DFT results

r2SCAN+rVV10 with HSE06 band edges predicts that 1L-ZrNCl/1L-SnSe2 has an Ec(ZrNCl) - Ec(SnSe2) of 0.531 eV. r2SCAN+rVV10 gives Fm-3m LiI(100) on Fd-3m Si(100) an interfacial work of separation of 0.541 J m-2, a shortest nearest-neighbour distance across the interface of 2.60 Å and a potential step due to the interface dipole of -1.23 eV. r2SCAN+rVV10 gives Pnma Cr3C(010) on top of Fm-3m TiC(100) an interfacial work of separation of 4.42 J m-2, a shortest nearest-neighbour distance across the interface of 1.90 Å and a contact potential difference Φ(Cr3C) − Φ(TiC) of 0.0668 eV. r²SCAN gives Fe5Ir3 (Cmmm) a V/N of 13 Å^3/atom. r2SCAN+rVV10 with HSE06 band edges predicts that P63/mmc Hf(0001) on top of P63/m Si3N4(10-10), fit 2 (remark: this method failed a lab check: a barrier's change between two metals on one substrate) has an Ec − EF at the interface of 2.93 eV and an EF − Ev at the interface of 2.86 eV. r2SCAN+rVV10 gives Ti(0001) on SrF2(110) (fluorite structure) (remark: this method failed a lab check: a work of adhesion's change between two substrates) an interfacial work of separation of 0.960 J m-2, an adhesion energy Wad (capped at twice the metal's surface energy) of 0.958 J m-2 and a wetting angle of 127 degrees. r2SCAN+rVV10 with HSE06 band edges gives Fm-3m RbF(100) on Fm-3m CaS(100), fit 2 an Ev(RbF) - Ev(CaS) of -4.00 eV and an Ec(RbF) - Ec(CaS) of 0.344 eV. r2SCAN+rVV10 with HSE06 band edges predicts that Fm-3m BaF2(110) deposited on Pmc21 ScAlN2(110) [wurtzite (10-10)] has an Ev(BaF2) - Ev(ScAlN2) of -4.26 eV and an Ec(BaF2) - Ec(ScAlN2) of 0.366 eV. r2SCAN+rVV10 gives Fm-3m Al(111) on top of R-3m TlBiS2(10-14), fit 2 (remark: this method failed a lab check: work of separation) an interfacial work of separation of 0.820 J m-2. r2SCAN+rVV10 with HSE06 band edges gives C2/c SrAl4O7(110) deposited on Fd-3m Si(100) an Ev(SrAl4O7) - Ev(Si) of -3.72 eV and an Ec(SrAl4O7) - Ec(Si) of 0.761 eV. r2SCAN+rVV10 with HSE06 band edges predicts that R-3m MgCN2(11-20) deposited on P-1 CaGe2O5(10-1), fit 2 has an Ev(MgCN2) - Ev(CaGe2O5) of 1.92 eV and an Ec(MgCN2) - Ec(CaGe2O5) of 2.27 eV. r2SCAN+rVV10 with HSE06 band edges predicts that Im-3m W(110) on Pnma CaSnO3(001), fit 2 (remark: this method failed a lab check: a barrier's change between two metals on one substrate) has an Ec − EF at the interface of 0.0548 eV and an EF − Ev at the interface of 4.15 eV. r²SCAN predicts that the monoclinic Mg3Ga2Se6(001) surface (C2, no. 5) has a VBM depth below vacuum of 6.4 eV. r2SCAN+rVV10 predicts that C2/m TaSb2(20-1) on Pnna GeAsSe(001) has a shortest nearest-neighbour distance across the interface of 3.51 Å and a potential step due to the interface dipole of 0.104 eV. r²SCAN predicts that orthorhombic ZnSc2O4 (Pnma, no. 62) (partner: Ag(111), face: (0 1 0)) has a r2SCAN work of adhesion to Ag(111) of 0.50 J m-2, a r2SCAN wetting ratio with Ag(111) of 0.28 and a r²SCAN-calculated excess energy per unit area of the interface with Ag(111) of 1.67 J m-2. HSE06 with spin–orbit coupling gives GaAs/Al0.875Ga0.125As0.5P0.5 on GaAs(001) an Ec(Al0.875Ga0.125As0.5P0.5) - Ec(GaAs) of -0.0634 eV, an Ev(GaAs) - Ev(Al0.875Ga0.125As0.5P0.5) of 0.674 eV, a calculated band gap of GaAs of 1.30 eV and a calculated band gap of Al0.875Ga0.125As0.5P0.5 of 1.91 eV. r2SCAN+rVV10 predicts that the Cr(110)/spinel-type ZnGa2O4(001) interface (remark: this method failed a lab check: a work of adhesion's change between two substrates) has an interfacial work of separation of 1.87 J m-2, an adhesion energy Wad (capped at twice the metal's surface energy) of 1.87 J m-2 and a wetting angle of 114 degrees. r2SCAN+rVV10 with HSE06 band edges gives Imma NiFe2O4(010) [spinel (110)] deposited on Pm-3m BaSnO3(110), fit 2 an Ev(NiFe2O4) - Ev(BaSnO3) of 1.41 eV and an Ec(NiFe2O4) - Ec(BaSnO3) of 1.33 eV. r2SCAN+rVV10 with HSE06 band edges gives F-43m CuBr(110) deposited on P42/mnm SnO2(100) an Ev(CuBr) - Ev(SnO2) of 2.32 eV and an Ec(CuBr) - Ec(SnO2) of 1.66 eV. r2SCAN+rVV10 with HSE06 band edges predicts that R-3m PdCoO2(01-12) on P-4m2 InGaAs2(100) [zincblende (110)] (remark: this method failed a lab check: a barrier's change between two metals on one substrate) has an Ec − EF at the interface of 0.313 eV and an EF − Ev at the interface of 0.246 eV. r2SCAN+rVV10 predicts that P21/m In6S7(100) on top of P-4m2 AlInP2(100) [zincblende (110)] has an interfacial work of separation of 1.09 J m-2, a shortest nearest-neighbour distance across the interface of 2.26 Å and a potential step due to the interface dipole of 0.389 eV. r2SCAN+rVV10 predicts that Pm-3m FeRh(100) on top of Fm-3m CaO(100) (remark: this method failed a lab check: work of separation) has an interfacial work of separation of 1.10 J m-2. r2SCAN+rVV10 with HSE06 band edges gives I4/m Ti5Te4(110) on top of P-3m1 SnS2(0001) (remark: this method failed a lab check: a barrier's change between two metals on one substrate) an Ec − EF at the interface of 0.284 eV and an EF − Ev at the interface of 2.00 eV. r²SCAN predicts that tetragonal Tl3In5Se8 (P422, no. 89) has a V/N of 29 Å^3/atom.